Computed values

SevenNet-l3i5 (machine-learned potential) predicts that zeta-Ta$_{4}$C$_{3}$ (R$\bar{3}$m, #166) has an arithmetic mean of the Voigt and Reuss shear moduli of 115.9 GPa, a Hill Young's modulus E$_{H}$ of 305.2 GPa, a C11 of 439.0 GPa, a C12 of 173.9 GPa, a C13 of 211.5 GPa and a C33 of 422.8 GPa.